DFT results

cubic Ta3Rh (space group Pm-3n) / r2SCAN meta-GGA / shortest Ta–Ta distance: 2.57 Å / dNN(Ta–Rh): 2.87 Å
Y2CoCu (space group P21/m) / r2SCAN meta-GGA / dNN(Co–Cu): 2.44 Å / dNN(Y–Co): 2.89 Å
orthorhombic Tl2AgGeCl5 (space group Cmc2_1) / r²SCAN+rVV10 / dNN(Ge–Cl): 2.35 Å / dNN(Ag–Cl): 2.52 Å / dNN(Tl–Cl): 3.06 Å
Li3AuHg2In3 (space group P-62m) / r2SCAN meta-GGA / dNN(Au–In): 2.84 Å / dNN(Hg–In): 2.87 Å / dNN(Li–Au): 2.96 Å
monoclinic HfTiC (space group C2/m) / r2SCAN meta-GGA / dNN(Ti–C): 2.15 Å / dNN(Hf–C): 2.22 Å
Ba3CuGa4 (space group Pmmn) / r2SCAN meta-GGA / dNN(Cu–Ga): 2.56 Å / dNN(Ba–Cu): 3.15 Å
trigonal CaSnWO6 (space group P-31c) / r2SCAN meta-GGA / dNN(W–O): 1.93 Å / dNN(Sn–O): 2.06 Å / dNN(Ca–O): 2.41 Å
cubic Na6GeI8 (space group Fm-3m) / r²SCAN+rVV10 / dNN(Ge–I): 3.04 Å / dNN(Na–I): 3.17 Å
cubic Li2PdIn (space group F-43m) / r2SCAN meta-GGA / dNN(Li–In): 2.75 Å / shortest Li–Li distance: 2.75 Å / dNN(Li–Pd): 2.75 Å
tetragonal Ca2ScGaO (space group P4/mmm) / r2SCAN meta-GGA / dNN(Sc–O): 2.25 Å / dNN(Ca–O): 2.33 Å / dNN(Ca–Ga): 3.24 Å
rhombohedral aluminum oxide (space group R-3) / r2SCAN meta-GGA / dNN(Al–O): 1.83 Å
Sc5NbZn4 (space group P4/mmm) / r2SCAN meta-GGA / dNN(Sc–Zn): 2.87 Å / dNN(Sc–Nb): 3.06 Å